{"compound": "Mo ad-cluster of 2 atoms on Si(110) with full H termination, one H to each top Si atom", "system": "lowest form found, including any reaction with the surface", "method": "r2SCAN+rVV10", "remark": "it reacts with the surface, and a lower structure may well be missing", "minimum intra-cluster Mo-Mo bond length [Å]": 2.24, "min. distance to a surface hydrogen atom [Å]": 1.70, "Hirshfeld-partitioned net spin moment on the supported cluster [μ_B]": 0.0, "cluster adhesion energy referenced to the unrelaxed gas-phase cluster in its supported shape (positive means bound) [eV]": 4.32}
{"compound": "5-atom Mo cluster on hydroxylated monoclinic HfO2(-111), with 2.3 terminal OH and 2.3 bridging OH per nm²", "system": "lowest heaped or upright form", "method": "r2SCAN+rVV10", "minimum intra-cluster Mo-Mo bond length [Å]": 2.24, "min. distance to a surface oxygen atom [Å]": 2.14, "Bader net charge on the supported cluster (positive = electron-deficient) [e]": 0.82, "Hirshfeld-partitioned net spin moment on the supported cluster [μ_B]": 0.0, "cluster adhesion energy referenced to the unrelaxed gas-phase cluster in its supported shape (positive means bound) [eV]": 6.39}
{"compound": "a 2-atom Mo cluster on TiN(111), with a full layer of O in the places of the next N", "system": "lowest flat-lying form", "method": "r2SCAN+rVV10", "remark": "an idealized termination", "minimum intra-cluster Mo-Mo bond length [Å]": 2.13, "min. distance to a surface oxygen atom [Å]": 2.02, "Bader net charge on the supported cluster (positive = electron-deficient) [e]": 1.56, "Hirshfeld-partitioned net spin moment on the supported cluster [μ_B]": 2.0, "cluster adhesion energy referenced to the unrelaxed gas-phase cluster in its supported shape (positive means bound) [eV]": 3.13}
{"compound": "supported Mo_6 cluster on bare α-MoO3(010)", "system": "lowest flat-lying form", "method": "r2SCAN+rVV10", "remark": "the flat form isn't level", "minimum intra-cluster Mo-Mo bond length [Å]": 2.28, "min. distance to a surface oxygen atom [Å]": 1.88, "Bader net charge on the supported cluster (positive = electron-deficient) [e]": 6.63, "Hirshfeld-partitioned net spin moment on the supported cluster [μ_B]": 0.5, "cluster adhesion energy referenced to the unrelaxed gas-phase cluster in its supported shape (positive means bound) [eV]": 18.40}